First-principles data

Within r2SCAN, ordered Cs0.5Na0.5Cu3S2 in P-1 is found to have a mass per unit volume of 5.09 g/cm³, an energy relative to competing phases of 45 meV atom⁻¹ and a cohesive energy of the solid of 3.62 eV/atom.
Within r²SCAN+rVV10, MgCN2 in R-3m (treated as non-magnetic) is found to have a mass per unit volume of 2.48 g/cm³ and a cohesive energy of the solid of 5.57 eV/atom.